Simulation summary

HfO8Ti3 (space group Cmmm, No. 65) by GFN1-xTB (tight binding) (remark: doubtful) → electron band mass 1.40 m_0